First-principles data

* baddeleyite-type hafnium(IV) oxide, vacancy on the Hf sublattice, overall spin moment 0 μB when the defect charge is -2, 1 μB when it is -3, metastable arrangement when it is -2: r2SCAN meta-GGA (remark: one charge is never the lowest (negative U)) mass-weighted displacement ΔQ between the charge states (-2/-3) 6.38 amu^½ Å, largest displacement of an atom between the charge states (-2/-3) 0.90 Å
* diamond cubic Si in Fd-3m, Te on Si's site next to a vacancy of Si, net spin 1 μB at charge +1 and 2 μB at charge 0: r2SCAN meta-GGA (remark: the spin is unsure) mass-weighted displacement ΔQ between the charge states (+1/0) 3.13 amu^½ Å, largest displacement of an atom between the charge states (+1/0) 0.23 Å
* beta-trisilicon tetranitride in P63/m, Zn dopant on a Si site, spin state with total moment 2 μB for defect charge 0 and 1 μB for defect charge -1: r2SCAN meta-GGA mass-weighted displacement ΔQ between the charge states (0/-1) 0.44 amu^½ Å, largest displacement of an atom between the charge states (0/-1) 0.03 Å
* alpha-quartz silicon(IV) oxide, Hg dopant on a Si site, overall spin moment 1 μB when the defect charge is -1, 0 μB when it is -2, metastable arrangement when it is -2: HSE06 hybrid DFT mass-weighted displacement ΔQ between the charge states (-1/-2) 2.61 amu^½ Å, largest displacement of an atom between the charge states (-1/-2) 0.25 Å
* 4H-carborundum, Fe in an interstitial position, spin state with total moment 2 μB for defect charge 0 and 1 μB for defect charge -1: r2SCAN meta-GGA mass-weighted displacement ΔQ between the charge states (0/-1) 1.37 amu^½ Å, largest displacement of an atom between the charge states (0/-1) 0.14 Å